- Ti<sub>4</sub>In<sub>3</sub>, (0001) thin film, t<sub>film</sub> ≈ 12 Å, surface ∥ parent {0001}_hex, Ga replacing the outermost In: DFT (PBEsol) DOS within ~0.2 eV of E<sub>F</sub> 1.159 states/eV per atom, spin polarization near the Fermi level 9.85 %, maximum site-projected spin moment 0.646 μB
- Y<sub>5</sub>RuAg<sub>4</sub>, (101) thin film, ~10 Å thick, indexed on the ordered crystal's axes, outermost Ag replaced by Au: r2SCAN meta-GGA DOS within ~0.2 eV of E<sub>F</sub> 0.780 states/eV per atom
- Sr<sub>6</sub>Sb<sub>3</sub>O<sub>2</sub>(101) surface [I4/mmm, #139], slab thickness = 4.9 Å: r2SCAN meta-GGA DOS within ~0.2 eV of E<sub>F</sub> 0.736 states/eV per atom
- MgSc2Se [R-3m], (11-20) surface, 3.6 Å film: vdW-DF2 DOS within ~0.2 eV of E<sub>F</sub> 1.525 states/eV per atom
- Y4AgIn [P4/mmm]: r2SCAN meta-GGA DOS within ~0.2 eV of E<sub>F</sub> 1.256 states/eV per atom
- Hf<sub>2</sub>ZnC, (10-10) thin film, slab thickness of about 8 Å, surface indexed in the ordered cell: DFT-LDA DOS within ~0.2 eV of E<sub>F</sub> 0.691 states/eV per atom
- Y<sub>2</sub>IrNi(110) surface [Fm-3m, #225], slab thickness = 11.9 Å: DFT (PBEsol) DOS within ~0.2 eV of E<sub>F</sub> 0.565 states/eV per atom
- Hf<sub>2</sub>TiRh<sub>3</sub> [P4/mmm, #123]: HSE06 hybrid DFT DOS within ~0.2 eV of E<sub>F</sub> 0.651 states/eV per atom
- LaRhGe(11-20) surface [P6<sub>3</sub>/mmc, #194], slab thickness = 8.5 Å: HSEsol DOS within ~0.2 eV of E<sub>F</sub> 0.406 states/eV per atom
- CoNi<sub>2</sub>Ga<sub>6</sub>(10-10) surface [P-3m1, #164], slab thickness = 6.9 Å: DFT (PBEsol) (remark: doubtful) DOS within ~0.2 eV of E<sub>F</sub> 0.534 states/eV per atom
- Nb<sub>2</sub>GaC(11-20) surface [R-3m, #166], slab thickness = 7.8 Å: r2SCAN+D3(BJ)-ATM DOS within ~0.2 eV of E<sub>F</sub> 0.620 states/eV per atom
- Au<sub>2</sub>AgZn<sub>4</sub>(0001) surface [R-3m, #166], slab thickness = 20.7 Å: GAM DOS within ~0.2 eV of E<sub>F</sub> 0.302 states/eV per atom